tetragonal La2In2O4I3Br (#107); rev-vdW-DF2 (remark: doubtful: two programs disagree under rev-vdW-DF2); directionally averaged hole effective mass (harmonic mean): 0.547 m_0
orthorhombic cesium rubidium cadmium fluoride (CsRb2CdF5) (#71), -2.25% (100) biaxial strain; DFT (r2SCAN) (remark: doubtful); directionally averaged hole effective mass (harmonic mean): 1.942 m_0
Ca2ZrTiN4 (P4mm); DFT (r2SCAN); directionally averaged hole effective mass (harmonic mean): 0.568 m_0
Pb2CdBeTe4 (P3m1); DFT (LDA); directionally averaged hole effective mass (harmonic mean): 0.527 m_0
rhombohedral gadolinium copper fluoride (GdCuF6) (#166); PBEsol+SOC (remark: doubtful: the gap is so narrow that the bands may be inverted); directionally averaged hole effective mass (harmonic mean): 1.422 m_0
tetragonal B7NP6 (#119); AK13; directionally averaged hole effective mass (harmonic mean): 0.334 m_0
tetragonal potassium lanthanum zirconium oxide (KLaZr2O6) (#123); DFT (r2SCAN) (remark: doubtful); directionally averaged hole effective mass (harmonic mean): 1.605 m_0
NaLaCu2I6 (R-3); vdW-DF-C09 (remark: doubtful: it relaxed to a cell whose proportions differ from the given one's by over 8%); directionally averaged hole effective mass (harmonic mean): 1.341 m_0
rhombohedral TiSHBr (#160), keeping the TiSHCl lattice; DFT (LDA); directionally averaged hole effective mass (harmonic mean): 1.349 m_0
rhombohedral COTe (#160), uniaxially strained by +2% along [11-20], zero transverse strain; rVV10 (remark: doubtful); directionally averaged hole effective mass (harmonic mean): 1.473 m_0
Rb2Na3Br5 (C2/m), -0.5% uniaxial strain along [001]; DFT-PBEsol; directionally averaged hole effective mass (harmonic mean): 1.233 m_0; elastic strain energy: 0.067 meV/atom; uniaxial stress (tension positive): -0.098 GPa
orthorhombic tin selenide (#62); r2SCAN+rVV10; directionally averaged hole effective mass (harmonic mean): 0.316 m_0 [measured: hole mass 0.15 m_e (orthorhombic, distorted NaCl)]
rhombohedral lithium indium bismuth chloride (Li2InBiCl6) (#148); DFT (r2SCAN); directionally averaged hole effective mass (harmonic mean): 0.760 m_0
triclinic Os2As2TeSe (#2); DFT-PBEsol; directionally averaged hole effective mass (harmonic mean): 0.577 m_0
orthorhombic AgHgSI (#51), +2.4% (001) biaxial strain; LMBJ (remark: doubtful); directionally averaged hole effective mass (harmonic mean): 1.509 m_0
cubic spinel cadmium indate, at 4 gigapascals; DFT-PBEsol (remark: doubtful); directionally averaged hole effective mass (harmonic mean): 1.595 m_0
In2S3 (Cc), -1.5% uniaxial strain along [010]; PBEsol+D3; directionally averaged hole effective mass (harmonic mean): 1.039 m_0
M'-LuTaO4 (P2/c), -2% biaxial strain in the (100) plane; BEEF-vdW; directionally averaged hole effective mass (harmonic mean): 1.869 m_0
monoclinic lanthanum zirconate (#12), +1.5% (001) biaxial strain; DFT-PBEsol; directionally averaged hole effective mass (harmonic mean): 1.666 m_0; elastic strain energy: 3.638 meV/atom; average of the two in-plane principal stresses (tension taken as positive): 2.258 GPa
tetragonal ruthenium bismuth bromide (RuBi4Br2) (#87), +2% (110) biaxial strain; rev-vdW-DF2 (remark: doubtful: the cells may differ in a second way, such as a distortion that only some of them made, so their differences needn't come from the stated change); directionally averaged hole effective mass (harmonic mean): 2.638 m_0; elastic strain energy: 2.215 meV/atom; average of the two in-plane principal stresses (tension taken as positive): 0.700 GPa
monoclinic Si2HCl5 (#14); vdW-DF2; directionally averaged hole effective mass (harmonic mean): 2.689 m_0
C2I4O2Pt2 (C2/c), +1.6% biaxial strain in the (010) plane; rev-vdW-DF2 (remark: doubtful); directionally averaged hole effective mass (harmonic mean): 1.927 m_0
C16H10HgN4O2 (P-1), at 4.5 GPa; r2SCAN+D3(BJ); directionally averaged hole effective mass (harmonic mean): 1.244 m_0
cubic barium strontium uranium oxide (Ba2SrUO6) (#225); optB86b-vdW (remark: doubtful); directionally averaged hole effective mass (harmonic mean): 1.498 m_0
triclinic C7H9NO2S (#1); TASK (remark: doubtful); directionally averaged hole effective mass (harmonic mean): 4.872 m_0
4H-germanium carbide (#186), -4.5% uniaxial strain parallel to [0001]; GFN1-xTB (tight binding); directionally averaged hole effective mass (harmonic mean): 0.547 m_0; elastic strain energy: 27.96 meV/atom; uniaxial stress (tension positive): -16.27 GPa
rhombohedral lead mercury magnesium telluride (PbHg2MgTe4) (#160); DFT (LDA) (remark: doubtful); directionally averaged hole effective mass (harmonic mean): 0.215 m_0
monoclinic C6H4BBrO2 (#15), -0.75% (001) biaxial strain; DFT (LDA) (remark: doubtful); directionally averaged hole effective mass (harmonic mean): 3.040 m_0
trigonal SrGaSiH (#156); rev-vdW-DF2 (remark: doubtful); directionally averaged hole effective mass (harmonic mean): 0.593 m_0
tetragonal Na2SiMoN4 (#82); mBJ+SOC (remark: doubtful); directionally averaged hole effective mass (harmonic mean): 2.086 m_0
AgAlGeS4 (I-4); vdW-DF-C09; directionally averaged hole effective mass (harmonic mean): 1.197 m_0
trigonal CdAg2C2O6 (#147); rev-vdW-DF2 (remark: doubtful); directionally averaged hole effective mass (harmonic mean): 1.974 m_0